formula  functional  remark  forward barrier Ea,fwd, referenced to the adsorbed reactant [eV]
the reaction cyclo[C(CH2CH3)(SiCl3)CHCHCHCH]* → cyclo[C(CH2CH3)(SiCl2)CHCHCHCH]* + Cl* on Si-terminated NiSi2(111)  RPBE//rev-vdW-DF2  the reactant is unbound in this method, so this means little  1.43